compound  space group  system  functional  result
Bi4Te3Se3  -  sheet, under an in-plane biaxial strain of +1.5%  DFT-PBE  mean NN distance 2.991 Å; height difference Δz between the highest and lowest atoms 7.329 Å; shortest center-to-vertex distance in the Se coordination polyhedron 2.882 Å; longest center-to-vertex distance in the Se coordination polyhedron 3.166 Å
hexagonal GaTaC2  P63mc  constrained to the GaVC2 lattice  DFT-PBE  mean NN distance 1.979 Å; mean distance between the tantalum site and the 4 closest atoms 2.009 Å
tetragonal dihafnium nitride (Hf2N)  P42/mnm  (001) in-plane biaxial strain of +2%, no out-of-plane cell relaxation  DFT-PBEsol  mean NN distance 2.237 Å; shortest center-to-vertex distance in the Hf coordination polyhedron 2.237 Å; longest center-to-vertex distance in the Hf coordination polyhedron 2.262 Å
Gd3AlB  Pm-3m  on the lattice of Gd3AlC  DFT-PBE  mean NN distance 2.674 Å; mean distance between the boron site and the 6 closest atoms 2.469 Å
rhombohedral diantimony tritelluride (Sb2Te3)  R-3m  (0001) in-plane biaxial strain of +2%, no out-of-plane cell relaxation  PBE+D3(BJ)  mean NN distance 3.062 Å; shortest center-to-vertex distance in the Sb coordination polyhedron 3.032 Å; longest center-to-vertex distance in the Sb coordination polyhedron 3.181 Å
monoclinic Hf2Ti2Si3Ge  Pm  [001], [010] shear strain component = +1.8%  DFT-PBE  mean NN distance 2.556 Å; shortest center-to-vertex distance in the Ge coordination polyhedron 2.551 Å; longest center-to-vertex distance in the Ge coordination polyhedron 2.898 Å
WMo3S8  P-6m2  +1% biaxial strain in the (0001) plane, other dimensions held  PBE+D3(BJ)  mean NN distance 2.408 Å; shortest center-to-vertex distance in the W coordination polyhedron 2.413 Å; longest center-to-vertex distance in the W coordination polyhedron 2.413 Å
GeSiO4  Cmmm  +3% biaxial strain in the (001) plane, other dimensions held  DFT-PBEsol  mean NN distance 1.839 Å; shortest center-to-vertex distance in the Si coordination polyhedron 1.807 Å; longest center-to-vertex distance in the Si coordination polyhedron 1.872 Å
rhombohedral AlGaZnO4  R3m  ε = +3% along [11-20], all other strain components zero  DFT-PBE  mean NN distance 1.960 Å; shortest center-to-vertex distance in the Al coordination polyhedron 2.017 Å; longest center-to-vertex distance in the Al coordination polyhedron 2.096 Å
rhombohedral Nb3Mo3Al2  R32  (0001) in-plane biaxial strain of +2%, no out-of-plane cell relaxation  DFT-PBEsol  mean NN distance 2.616 Å; shortest center-to-vertex distance in the Mo coordination polyhedron 2.549 Å; longest center-to-vertex distance in the Mo coordination polyhedron 3.172 Å
orthorhombic TaNb4N5  Amm2  (001) in-plane biaxial strain of +2.25%, no out-of-plane cell relaxation  DFT-r2SCAN  mean NN distance 2.251 Å; shortest center-to-vertex distance in the N coordination polyhedron 2.229 Å; longest center-to-vertex distance in the N coordination polyhedron 2.281 Å
Sr2TiSnO6  Pmm2  on the lattice of Ba2TiSnO6  DFT-PBE  mean NN distance 2.120 Å; mean distance between the strontium site and the 12 closest atoms 2.921 Å